According to GGA-PBEsol, monoclinic (P21/c) Hf0.5Zr0.5O2 with La on 6.25% of the cation sites and H on 3.12% of the anion sites (stress-free, one quasi-random Hf15Zr15La2O62H2 cell) (remark: not checked against measurements) has a calculated energy band gap (counting any defect levels) of 3.79 eV.
At the GGA-PBEsol level, polar orthorhombic (Pca21) HfO2 with Be on 3.12% of the cation sites and compensating vacancies on 1.56% of the O sites ((111) film at -2% biaxial strain, one quasi-random Hf31BeO63 cell) (remark: not checked against measurements) shows an a of 5.188 Å, a unit-cell edge b of 4.994 Å and a unit-cell parameter c of 4.989 Å.
At the TASK on r2SCAN geometries level, F-43m InP with [N_P] = 1.2×10²¹ cm⁻³ (6.25% of P sites) (regular array of uncharged dopant atoms, r2SCAN+rVV10-optimized cell of the undoped host, spin-orbit effects omitted) (remark: not checked against measurements) shows a dopant-induced VB edge shift (host-core reference) of -0.060 eV, a valence-band-edge spectral weight after doping of 94 %, a VBM weight on N of 3.0 %, a doping-induced conduction band edge shift (aligned at the host cores) of -0.712 eV, a Bloch spectral weight of the CB edge of 74 % and a projection of the CBM state onto N of 6.9 %.
At the HSE level, a Mn substitutional on Ga neighboring a P substitutional on N in GaN (charge 0, spin 2, about C3v symmetry, nucleus: N with 4 Ga at 1.98 to 2.01 Å, 2.65 Å from the atom with the most spin) shows a ¹⁴N isotropic hyperfine coupling constant of 1.09 MHz, a dipolar hyperfine coupling T of ¹⁴N (A∥ = A_iso + 2T) of 0.22 MHz, a quadrupolar coupling constant CQ for nitrogen-14 of 0.48 MHz, an asymmetry parameter η of 0.00, a Voronoi atomic spin population ρ of 0.011 electrons and a spin-up minus spin-down s occupation in the atom's PAW sphere of 0.001 electrons.
According to r2SCAN+rVV10//rev-vdW-DF2, the reaction Ni(iPr-dad)* → Ni(CH3CH(CH2)NCHCHNCH(CH3)CH3)* + H* on Al-terminated NiAl(100) (iPr-dad: 1,4-diisopropyl-1,4-diazabutadiene) (remark: the same calculation in rev-vdW-DF2 missed its lab check) has an energy barrier for the surface reaction from the adsorbed initial state of 1.24 eV.
At the r2SCAN+rVV10 level, the reaction O-H* + Co(MeCp)2 → O-Co(MeCp)* + MeCpH (first ligand exchange) on silanol-terminated SiO2(101) in the α-cristobalite structure, αOH = 4.9 OH/nm² (single silanols only) (surface supercell of 1.63 nm²) (remark: this method missed its lab check on barriers; a spin crossing wasn't calculated; its electronic state is in doubt) shows an overall activation energy, largest rise from any state to a later one, with desorption included of 1.75 eV.
According to ωB97M-V/SMD//B3LYP-D4, the second transition state in the aqueous cleavage of the Sn-O bond of SnF3-OSi(OH)3 (a cluster model of a silicate of Sn) by HF with H3O⁺ (3 further explicit waters, etchant at 1 mol/L, its parts already together, a path on which the metal first binds the new group; at this point: H transfer) has a Sn-O Wiberg bond order (bond to the leaving group) of 0.41, a central Sn atomic charge (IAO) of 2.14 e and an IAO charge q(O) of the leaving atom of -0.93 e.
According to HSE06 on r2SCAN geometries, an extra Mo atom in amorphous TiSi2O6 (mean over cells' lowest sites) (remark: not checked against measurements; a learned potential made the glass; charge or spin leaves the guest in some cells; an electronic state is unsure) has an ε(0/+1) − Ev of 3.86 eV.
According to HISS, an N vacancy near the interface of Si3N4 on the polar faces of GaN (2.2 Å into the amorphous Si3N4 from interface 2, the N face, (000-1), of GaN against Si3N4, at a site bonded to 3 Si) (remark: one site in one model; a nearby site is lower; a lower state of another sort isn't counted; its rebonding leaves an atom further out short of a bond; not converged with the cell's size; the same calculation in HSE06 missed its lab check) has an effective correlation energy U_eff at charge state +2 of -0.68 eV.
At the rev-vdW-DF2 level, TaCl5 adsorbed on bare Ta(110) (coverage 0.81 per nm², intact) (remark: the same calculation in r2SCAN+rVV10 missed its lab check; at best metastable, as a reacted form is lower in r2SCAN+rVV10) shows a ΔE_ads (negative means binding) of -4.78 eV.
At the r²SCAN level, an O atom (bonded to 2 Ga and 2 Zn; 3.25 Å from the defect) at an O vacancy (charge +2; the missing O was bonded to 1 Ga and 3 Zn; nearest metals Ga at 1.8 Å, Zn at 2.2 Å, Zn at 2.3 Å, Zn at 2.3 Å and Zn at 3.1 Å) in amorphous Ga-Zn oxide (Ga:Zn = 1:2) (remark: such values missed their lab check; a learned potential made the glass) shows a ¹⁷O quadrupolar coupling constant C_Q of -2.75 MHz and an electric field gradient asymmetry parameter of 0.34.
According to PBEsol on rescaled r2SCAN geometries, Cl trapped at a vacancy of N in WN (space group Pm-3m) (Cl neighbouring 4 W and 8 N, vacancy creation included, Cl from HCl precursor giving off H2, N removed to its elemental phase) (remark: not checked against measurements) has a solution energy E_sol excluding zero-point energy of 3.88 eV and an energy of dissolution (r2SCAN ZPVE included) of 3.90 eV.
At the TASK level, interstitial O near the interface of amorphous Al2O3 on amorphous InGa3Zn2O8 (0.9 Å into the amorphous InGa3Zn2O8 from interface 2, bonded to 1 Al + 1 Ga + 1 O at charge +2, bonded to 1 Ga + 1 In + 1 Zn at charge -2) (remark: one site in one model; one charge is only metastable; the glass itself may hold the carrier; the defect moves or rebonds away from this site; the same calculation in HSE06 missed its lab check) shows a (+2/+1) charge transition level above the VBM of amorphous InGa3Zn2O8 of -0.52 eV and a (+1/0) charge transition level above the VBM of amorphous InGa3Zn2O8 of -0.06 eV.
At the DD-r2SCAN level, an As substitutional on O in α-Al2O3 (N↑ − N↓ equivalent to 0 μB at q = +3 and 1 μB at q = +2, higher-lying local minimum at q = +2) (remark: it has rearranged away from the named sites; one charge is never the lowest (negative U)) shows a ΔQ (+3/+2) of 3.55 amu^½ Å and a maximum ionic displacement between the +3 and +2 charge states of 0.33 Å.
According to r2SCAN ΔSCF, Ga-Zn-O in the amorphous phase (Ga:Zn at. ratio 2:1) (defects: none) (remark: such values missed their lab check; a learned potential made the glass) has a shift of the mean binding-energy separation EB(O 1s) − EB(Ga 2p) from its crystalline β-Ga2O3 value, mean of 8 quenched samples of -0.09 eV, a change in mean BE(O 1s) − BE(Ga 2p), quenched minus crystalline β-Ga2O3, lowest of 8 quenched samples of -0.16 eV, a change in the mean O 1s − Ga 2p binding-energy difference relative to crystalline β-Ga2O3, highest of 8 quenched samples of -0.06 eV, a sample-to-sample variation (1σ) of the shift in the average O 1s minus Ga 2p binding-energy separation for 8 quenched samples of 0.04 eV, a shift in mean EB(O 1s) − EB(Zn 2p) with respect to crystalline ZnO, mean over 8 quenched samples of -0.05 eV and a minimum over 8 quenched samples of the change in the average O 1s minus Zn 2p binding-energy separation relative to crystalline ZnO of -0.13 eV.
According to harmonic transition-state theory on r2SCAN+rVV10//rev-vdW-DF2, the reaction Al(N(CH3)2)3* + CuI* → Al(N(CH3)2)3I* + Cu* on Al/Cu-terminated η2-CuAl(001) (axes b < c < a) (remark: the same calculation in rev-vdW-DF2 missed its lab check on barriers; the barrier may be too low, as DFT didn't follow the whole path) has a log10 of the site-normalized forward rate constant in s⁻¹ at unit coverages, 200 °C of -2.5, a log10 of the site-normalized forward rate constant in s⁻¹ at unit coverages, 300 °C of 0.0, a log10 of the site-normalized forward rate constant in s⁻¹ at unit coverages, 400 °C of 1.8 and a lg(k_rev/s⁻¹) at 300 °C, site-normalised, unit coverages of 6.4.